DFT results

Compound, Symmetry, System, Theory, Remark, Largest spin moment on one atom [μB]
Zr2Ti4CrN7, I4/mmm, -, HSE06, not the ground state, 2.724
Na4MoN2O2, P-1, "F on the O site (4-fold site), 1/8 substitution", r2SCAN+D3(BJ)-ATM, "doubtful: differences from other cells or methods may come from unequal k-meshes, smearings or other settings", 0.305